The 193Ir Mössbauer spectrum of Sc3Ni2Ir (space group P4/mmm) was studied in r²SCAN, where its Ir IS vs. Ir metal equals 1.35 mm/s.